Task: estimate the PBEsol result for the (10-10) facet of hexagonal Mg3RhPt2In3 [P-62m] (13.3 Å thick layer).
Answer: workfunction 4.13 eV

Q: What does BEEF-vdW give for the (1 0 0) facet of tetragonal MnCu4S5 [I-4] (16.2 Å thick layer)?
A: The workfunction is 5.86 eV.

Task: estimate the LDA result for the (11-20) facet of rhombohedral CoPdNi3 [R3m] (3.8 Å thick layer).
Answer: workfunction 4.68 eV

Q: What does HISS give for the (0 1 0) facet of orthorhombic ScZr7 [Immm] (9.8 Å thick layer)?
A: The workfunction is 3.42 eV.

Q: What does PBEsol give for Nb substituting for Ta in a sheet of TaMoS2Te2 (1 in 6) (remark: doubtful)?
A: The workfunction is 4.88 eV.

Q: What does HSE06 give for the (1 1 0) facet of tetragonal Ag3Cu2 [I4/mmm] (7.9 Å thick layer)?
A: The workfunction is 4.13 eV.

Q: What does HSE06 give for the (101) surface of Hf5Ru4Co [P4/mmm] (6.3 Å film)?
A: The workfunction is 3.53 eV.

Task: estimate the r2SCAN+D3(BJ) result for the (0 0 1) facet of tetragonal Mg8Ga [I4/mmm] (8.8 Å thick layer).
Answer: workfunction 3.68 eV

Task: estimate the MS0 result for a slab model of the (101) surface of WSi (≈11 Å thick, Si → Ge substitution at the outermost Si sites).
Answer: workfunction 4.56 eV

Task: estimate the PBEsol result for the (101) surface of IrIn2 [I4/mcm] (8.5 Å film).
Answer: workfunction 4.50 eV

Q: What does PBEsol give for the (1 0 0) facet of tetragonal Ti2Bi [I4/mmm] (4.1 Å thick layer) (remark: doubtful: the cells may differ in a second way, such as a distortion that only some of them made, so their differences needn't come from the stated change)?
A: The workfunction is 3.96 eV.

Q: What does PBEsol give for the (101) surface of AgCuGa4 [P4/mmm] (10.2 Å film)?
A: The workfunction is 4.34 eV.

Q: What does r2SCAN+D3(BJ)+SOC give for the (1 0 0) facet of tetragonal HfIr2In [I4/mmm] (6.4 Å thick layer)?
A: The workfunction is 4.30 eV.

Task: estimate the vdW-DF3-opt2 result for a slab model of the (110) surface of La4Sc (parent-cubic {100} orientation, thickness of about 8 Å, with replacement of the outermost lanthanum by yttrium).
Answer: workfunction 3.14 eV

Task: estimate the r²SCAN result for the (0 1 0) facet of orthorhombic ZrMnP [Pnma] (7.2 Å thick layer) (remark: doubtful).
Answer: workfunction 4.02 eV

Q: What does HISS give for the (1 1 0) facet of tetragonal SrLa4Ag5 [P4/mmm] (5.3 Å thick layer) (remark: doubtful: the cells may differ in a second way, such as a distortion that only some of them made, so their differences needn't come from the stated change)?
A: The workfunction is 2.75 eV.